Computed values

Sr4CdSnP2As2 in #6 by GGA-PBEsol => volume 28.8 Å³/atom
Ag2AlGaS4 in I-4 by GGA-PBEsol => hole mass (harmonic mean over directions) 0.525 m_e, shear modulus (Hill average) 21.32 GPa, Young's modulus (Hill average) 58.32 GPa, highest zone-centre vibration of the computed cell 425.8 cm⁻¹, energy of mixing from AgGaS2 and AgAlS2 in the I-42d structure 1.342 meV/atom, Poisson's ratio (Hill average) 0.368
InGa2BAs4 in #6 by MACE-MPA-0 (machine-learned potential) (remark: without LO-TO splitting) => top optical phonon 418 cm-1
Nb3Mo in #225 by LDA (remark: without LO-TO splitting) => top optical phonon 248 cm-1
NaIrTe2 in P63/mmc by LDA => volume 25.0 Å³/atom
Y6Co4NiPd in #139, +2.4% uniaxial strain along [100] by HISS => density of states within about 0.4 eV of the Fermi level 0.465 states/eV per atom, spin polarisation near the Fermi level 13.26 %, largest spin moment on one atom 1.647 μB, energy relative to the unstrained cell 4.427 meV/atom, uniaxial stress, positive in tension 2.666 GPa
ScHfIrCu in #216 by LDA => density of states within about 0.2 eV of the Fermi level 0.702 states/eV per atom, mean Fermi velocity 3.952 10⁵ m/s
ScNbRh4 in #216 by PET-OMat-S (machine-learned potential) => bulk modulus 201 GPa